First-principles data

Calculations on Fm3̄m MnO(100) covered by P4/nmm CaHCl(001) with r²SCAN+rVV10 yield a separation work of 0.35 J m-2, a shortest film–substrate distance of 2.90 Å and an interface dipole potential step ΔV of -0.26 eV. Calculations on a film of NiPt on amorphous ZrO₂ with r²SCAN with HSE06 band edges (remark: a learned potential made the glass; doubtful) yield a p-type barrier height of 3.084 eV. With r²SCAN+rVV10 with HSE06 band edges, we obtain for Fm3̄m AgBr(100) with a Fm3̄m YSe(100) overlayer (remark: this method failed a lab check: a barrier's change between two metals on one substrate) an n-type barrier height of -0.29 eV and a p-type barrier height of 2.23 eV. With a dielectric-dependent hybrid + spin-orbit coupling, we obtain for BaTiO3/K0.5Na0.5SbO3 on SrTiO3(001) (remark: this method failed a lab check: barrier for electrons) a conduction band lineup (K₀.₅Na₀.₅SbO₃ measured from BaTiO₃) of -1.590 eV. Calculations on the Fm3̄m Mg₂Ge(111)/Cm InGa₃N₄(010) [wurtzite (11-20)] heterojunction with r²SCAN+rVV10 with HSE06 band edges yield a valence band lineup (Mg₂Ge measured from InGa₃N₄) of 1.79 eV and a conduction band lineup (Mg₂Ge measured from InGa₃N₄) of 0.02 eV. With r²SCAN+rVV10, we obtain for Cmce BaSiN₂(010) covered by Pnma LaFeO₃(100) a separation work of 0.78 J m-2, a shortest film–substrate distance of 2.63 Å and an interface dipole potential step ΔV of 2.30 eV. Calculations on amorphous BLaO3 on GaN with r²SCAN with hybrid band edges (remark: a learned potential made the glass; this method failed a lab check: barrier for electrons) yield an electron injection barrier of 2.406 eV. With r2SCAN meta-GGA, we obtain for a film of Al₃Zn on amorphous ZrO₂ (remark: a learned potential made the glass) a work function of the metal surface exposed by separating the interface of 4.120 eV and an unrelaxed W_ad of 1.953 J m-2.